| Formula | Space group | System | experiment | Method | Remark | Result |
|---|---|---|---|---|---|---|
| silicon dioxide (SiO2) | P21/c, No. 14 | -3% biaxial strain in (001), no Poisson relaxation | unstrained SiO2 (amorphous, fused quartz): refractive index 1.46 (visible); unstrained SiO2 (phase not stated): electronic permittivity 2.3 (from n squared) | DFT (PBEsol) | - | lowest optical phonon at the zone centre (negative if imaginary) -32.34 cm⁻¹; mean electronic relative permittivity 2.193; long-wavelength refractive index (mean over directions) 1.481 |
| PtNbTa | P4/nmm, No. 129 | - | - | DFT-LDA | doubtful: it includes the strain energy of another functional's geometry | formation energy -0.40 eV/atom |
| PtSnS4 | P-4m2, No. 115 | - | - | LAK | - | electron effective mass 0.63 m_e |
| Cr2Lu2C3 | C2/m, No. 12 | (100)-plane biaxial strain: -1.6% | - | DFT (r2SCAN) | - | energy relative to the unstrained cell 5.614 meV/atom; mean in-plane stress, positive in tension -4.301 GPa |
| W3Co3Pt2 | Pmm2 | - | - | r²SCAN-L | doubtful: it includes the strain energy of another functional's geometry | formation energy 0.15 eV/atom |
| Cu8Ge | I4/mmm, No. 139 | - | - | SevenNet-0 (machine-learned potential) | - | volume 12.3 Å³/atom |
| AgCu | R-3m | +1.5% uniaxial strain along [0001] | - | SCAN+rVV10 | - | volume 14.4 Å³/atom |
| Al4PtCo2 | Imm2, No. 44 | - | - | SevenNet-l3i5 (machine-learned potential) | - | lowest optical phonon at the zone centre (negative if imaginary) -40.98 cm⁻¹ |
| PdLaGeN | P4/nmm, No. 129 | - | - | PET-OMat-S (machine-learned potential) | - | lowest optical phonon at the zone centre (negative if imaginary) 84.71 cm⁻¹ |
| Pt3WSe8 | C2/m, No. 12 | - | - | optB88-vdW | - | density of states within about 0.4 eV of the Fermi level 0.380 states/eV per atom |
| CoLu | Pm-3m, No. 221 | - | - | DFT-LDA | - | magnetic moment 0.13 μB/atom |
| GeHfO3 | Pm-3m | at 12 GPa | - | DFT (PBEsol) | - | electron effective mass 0.26 m_e |